{"formula": "Pt7Pd", "sg": "Fm-3m", "xc": "DFT-PBEsol", "volume per atom [Å3/atom]": 15.0}
{"formula": "Hf2Se4IBr3", "sg": "P1", "xc": "MACE-MPA-0+D3(BJ) (machine-learned potential)", "volume per atom [Å3/atom]": 27.9}
{"formula": "LuSi2TaO8", "sg": "I-4", "xc": "r²SCAN+rVV10", "volume per atom [Å3/atom]": 9.7}
{"formula": "CaLa", "sg": "P-6m2", "xc": "DFT (r2SCAN)", "volume per atom [Å3/atom]": 39.7}
{"formula": "NbWMo2", "sg": "P4/mmm", "xc": "DFT-PBEsol", "volume per atom [Å3/atom]": 15.9}
{"formula": "AgZn3", "sg": "I4/mmm", "xc": "DFT (r2SCAN)", "volume per atom [Å3/atom]": 14.8}
{"formula": "CuGaSnSe4", "sg": "I-4", "xc": "DFT-PBEsol", "volume per atom [Å3/atom]": 24.2}
{"formula": "V2WB6", "sg": "R-3m", "xc": "HISS", "volume per atom [Å3/atom]": 7.9}
{"formula": "SbAsN2O2", "sg": "P1", "xc": "DFT-PBEsol", "volume per atom [Å3/atom]": 17.4}
{"formula": "VAg4", "sg": "C2/m", "xc": "hybrid DFT (HSE06)", "volume per atom [Å3/atom]": 17.6}
{"formula": "PdNiGe", "sg": "P4/nmm", "xc": "PET-OMat-S (machine-learned potential)", "volume per atom [Å3/atom]": 13.8}
{"formula": "In3GaAs4", "sg": "P-4m2", "case": "-0.75% biaxial strain parallel to (110)", "xc": "BEEF-vdW", "volume per atom [Å3/atom]": 28.5}